First-principles data

According to HSE06 hybrid DFT, platinum on the manganese site (Pt_Mn) in H₂MnPCO₆ (C2/m) (1/4 substitution) has a computed maximum bandgap in the neighbourhood of the Fermi energy of 3.154 eV, a computed gap between the highest occupied and lowest unoccupied levels of 3.154 eV, a cell spin magnetic moment of 17 Bohr magnetons and a max. atomic spin moment ms of 4.502 Bohr magnetons.
According to r2SCAN+rVV10, the (010) surface of Fe3Si4 (C2/m) (7.2 Å film) has a magnetic moment of 0.89 μB per atom.
According to optB88-vdW, a neutral tin vacancy (V_Sn) (site 1 of 2) in Sn₂WMoS₈ (P3m1) (relative to the pure elements, supercell of 36 atoms) (remark: doubtful: it includes the strain energy of another functional's geometry) has an E_form of 2.01 eV.
At the DFT-LDA level, Ge2SnSiC6 (Cm) shows a computed bandgap energy of 0.00 eV.
According to GGA-PBEsol, a neutral Ni-on-Ru antisite in Ba3Ru2NiO9 (P-3m1) (30-atom cell, from the pure elements) (remark: not the ground state; doubtful) has an E_form of 1.28 eV.
According to GGA-PBEsol, gallium on the platinum site (Ga_Pt) (next to 8 Ni and 4 Pt) in Co₂Pt₅Ni₅ (C2/m) (1/15 substitution) has a near-Fermi-level density of states (DOS, window half-width ≈ 0.4 eV) of 1.260 states/eV per atom, a spin polarization near EF of -38.71 %, a cell spin magnetic moment of 23.95 Bohr magnetons and a max. atomic spin moment ms of 1.895 Bohr magnetons.
At the r2SCAN meta-GGA level, In substituting for Zr in a sheet of ZrPtSSe3 (1 in 6) shows a cell length a of 3.677 Å, a b of 6.235 Å, an out-of-plane distance between the outermost atoms of 3.309 Å, a mean dopant–neighbour distance over the 6 closest atoms of 2.712 Å and a change in the in-plane area per atom of 0.475 %.
According to HSE06 hybrid DFT, copper on the niobium site (Cu_Nb) (site 2 of 2) in niobium(IV) selenide (P6₃/mmc) (1/12 substitution) (remark: doubtful: it includes the strain energy of another functional's geometry) has a substitution energy E_sub of 4.14 eV.
According to SevenNet-l3i5 (machine-learned potential), Pd₃In₂As (Cmc2₁) has a mean atomic volume of 19.3 A^3/atom.
At the GGA-PBEsol level, SrPb₃V₂O₈ (Amm2) shows a magnetic moment of 0.12 μB per atom.
According to HSE06 hybrid DFT, a neutral O vacancy in Ba2FeBiO6 (I4/mmm) (30-atom cell) (remark: not the ground state) has a cell spin magnetic moment of 11.06 Bohr magnetons and a max. atomic spin moment ms of 3.762 Bohr magnetons.
At the MVS level, Ca₃YZr₂N₆ (C2/m) shows a near-Fermi-level density of states (DOS, window half-width ≈ 0.4 eV) of 0.560 states/eV per atom.
According to HSEsol, the (100) surface of LuCoH3 (Cmcm) (5.3 Å film) has a max. atomic spin moment ms of 1.806 Bohr magnetons.
At the r2SCAN meta-GGA level, a neutral rubidium vacancy (V_Rb) in RbMg₄Bi₃ (P4/mmm) (relative to the pure elements, supercell of 32 atoms) shows an E_form of 2.58 eV.
According to r2SCAN meta-GGA, zinc on the nickel site (Zn_Ni) (site 1 of 6) in Co₅Pt₃Ni₆ (P3m1) (16.7% Zn doping) has a near-Fermi-level density of states (DOS, window half-width ≈ 0.4 eV) of 0.883 states/eV per atom, a spin polarization near EF of -64.38 %, a cell spin magnetic moment of 13.5 Bohr magnetons and a max. atomic spin moment ms of 2.033 Bohr magnetons.
At the r2SCAN+rVV10 level, Br substituting for Ge in half-Heusler TiPtGe (F-43m) (1 in 8) (remark: doubtful: the moment doesn't fit the electron count, so bands are partly filled on this k-mesh) shows a cell spin magnetic moment of 0.778 Bohr magnetons and a max. atomic spin moment ms of 0.092 Bohr magnetons.
At the r2SCAN meta-GGA level, ZrTi4NbN6 (P2/m) shows a cell length a of 4.342 Å, a b of 4.343 Å and a cell length c of 6.866 Å.
According to PET-MAD-S 1.6 (machine-learned potential), AuCu₃In (Imma) has an enthalpy of formation of -0.02 eV atom⁻¹.
According to r2SCAN meta-GGA, the Ru₂IrCo(11-20) surface (P-6m2) (film thickness 4.0 Å) has a surface energy per unit area of 2.92 J/m2.
At the r2SCAN meta-GGA level, the Ba₂BiI(10-10) surface (R-3m) (film thickness 13.1 Å) shows a mean nearest-neighbor separation of 3.442 Å, a slab thickness between the outermost nuclei of 11.58 Å and a shortest interatomic contact of 3.249 Å.
According to r2SCAN meta-GGA, a neutral hafnium vacancy (V_Hf) (10-fold site) in a sheet of Hf₃Se₂ (20-atom simulation cell) has a computed gap between the highest occupied and lowest unoccupied levels of 0.000 eV.
At the vdW-DF2 level, a 2D sheet of AgCoCl₃ shows an electron affinity χ of 6.05 eV.
According to GGA-PBEsol, the (110) surface of Sc4PtIn3 (P4/mmm) (9.1 Å film) (remark: doubtful) has a near-Fermi-level density of states (DOS, window half-width ≈ 0.2 eV) of 0.711 states/eV per atom.
At the HSE06 hybrid DFT level, the LaZnAsN(11-20) surface (P6₃mc) (film thickness 10.0 Å) shows a computed bandgap energy of 0.00 eV.
According to r2SCAN meta-GGA, Se substituting for I (site 1 of 2) in Na2GaI3 (C2/m) (1 in 15) has a cell spin magnetic moment of 1 Bohr magnetons and a max. atomic spin moment ms of 0.164 Bohr magnetons.
According to HSE06 hybrid DFT, the Pd₅Sn(100) surface (C2/m) (film thickness 12.4 Å) has an E_vac − EF of 4.64 eV.
According to r2SCAN meta-GGA, Nb substituting for V in SrVO3 (P21/m) (1 in 6) has a cell spin magnetic moment of 6 Bohr magnetons and a max. atomic spin moment ms of 1.022 Bohr magnetons.
At the r2SCAN meta-GGA level, Tm₂Ni₂Al (Immm) shows a magnetic moment of 0.69 μB per atom.
At the HSE06 hybrid DFT level, the (010) surface of LaInO3 (P21/m) (6.1 Å film) shows a computed Eg (direct) of 3.919 eV.
At the HSE06 hybrid DFT level, Ta₂Co₂AlSb (I-42d) (remark: doubtful: it includes the strain energy of another functional's geometry) shows an enthalpy of formation of -0.28 eV atom⁻¹.
At the GGA-PBEsol level, silicon on the germanium site (Si_Ge) (next to 4 Ni, 1 Pd and 4 Pt) in PdPtNi₂Ge₂ (P4mm) (1/8 substitution) shows a substitution energy E_sub of -0.80 eV.
At the GGA-PBEsol level, tin on the lead site (Sn_Pb) (next to 3 S and 3 Se) in Pb₅S₂Se₂Te (Cm) (1/15 substitution) shows a computed maximum bandgap in the neighbourhood of the Fermi energy of 0.203 eV and a computed gap between the highest occupied and lowest unoccupied levels of 0.203 eV.